Simulation summary

Q: What does LDA give for neutral Ni on the Mg site in C15b Laves phase CaMgNi$_{4}$ (24-atom cell)?
A: The electronic DOS in a window of about ±0.4 eV centered on the Fermi energy is 1.099 states/eV per atom.

Q: What does PBEsol give for a Ta-for-Nb substitution in C$_{6}$Hf$_{5}$Nb in P$\bar{3}$m1 (1 in 4)?
A: The electronic DOS in a window of about ±0.4 eV centered on the Fermi energy is 0.208 states/eV per atom.